formula	space group	functional	result
KBaIrH6	F-43m	r2SCAN meta-GGA	mass density 4.83 g cm⁻³; decomposition energy ΔE_d (compound minus competing phases) -52 meV/atom; E_coh 3.32 eV per atom
Cu3AlS4	P-43m	linear response in PBEsol	λ 0.33
BaBi2O4	Cmme	r2SCAN meta-GGA	net magnetization 0.00 Bohr magnetons per atom
BaNi2Si	P6_3/mmc	GGA-PBEsol	formation energy -0.46 eV per atom